Compound, Case, Functional, Remark, Transition-state energy (relative to the free gas and the empty glass) [eV], Activation barrier (from the molecule's lowest state beside the bond) [eV]
amorphous GeO2, "reaction Ge-O + HCl → Ge-Cl + H-O of one molecule with one Ge-O bond, at one 1.75 Å bond picked for a low transition state, with the attacked Ge bonded to 4 O, and the leaving O to 2 Ge at an angle of 119° to the bond", r²SCAN on r²SCAN+rVV10 geometries, "barely checked against measurements; a learned potential made the glass; other bonds change too; probably about 0.2 eV too low, to judge by coupled cluster on molecules; the highest of 3 saddles; a higher saddle may lie on the way", 0.19, 0.44